| Compound | Space group | Case | Functional | Remark | Result |
|---|---|---|---|---|---|
| single adsorbed Ru atom at a B step on Ru(0001) with a triangular microfacet and an ordered Zn in every third edge site | - | - | transition-state theory on RPBE with PBEsol's prefactor | the same calculation in r2SCAN+rVV10 missed its lab check on barriers; functionals disagree on its spin; the added element's arrangement is assumed | per-path rate constant for adatom hopping on the terrace at 25 °C 0.30 s⁻¹; per-path rate constant for adatom hopping on the terrace at 100 °C 130 s⁻¹; per-path rate constant for adatom hopping on the terrace at 250 °C 120000 s⁻¹; per-path rate constant for adatom hopping on the terrace at 400 °C 5.6e+06 s⁻¹ |
| a single Cu adatom on Ti(0001) under 1.5% of biaxial compression | - | - | transition-state theory on RPBE with PBEsol's prefactor | not checked against measurements; only a scale, as the barrier is under 3 kT | single-path hopping rate in the most favorable direction at 25 °C 1.2e+12 s⁻¹; single-path hopping rate in the most favorable direction at 100 °C 1.4e+12 s⁻¹; single-path hopping rate in the most favorable direction at 250 °C 1.6e+12 s⁻¹; single-path hopping rate in the most favorable direction at 400 °C 1.7e+12 s⁻¹ |
| bare Rh(111) | - | S atom (bonded to H and C, and to 2 Rh of the surface) of intact adsorbed EtSH, coverage 1.01 per nm² | r2SCAN on r2SCAN+rVV10 geometries | at best metastable, as a reacted form is lower | Bader atomic charge q(S) in the electronic ground state 0.07 e; Bader charge of S with the core hole (hole charge included) -0.18 e; core-hole-induced increase in the adsorbate's Bader electron count (overestimates CT) 0.83 |
| tantalum metal | Im-3m | P randomly substituted for Ta, 6.0 for every 100 atomic sites of the perfect crystal | GGA-PBEsol | - | typical P–P NN distance 3.86 Å; typical separation of P from its nearest Ta neighbour 2.58 Å; typical Ta–Ta NN distance 2.77 Å |